Simulation summary

[SOGGA] WRh2 (010) surface in Pnma, 8.7 Å film: density of states within about 0.2 eV of the Fermi level = 0.974 states/eV per atom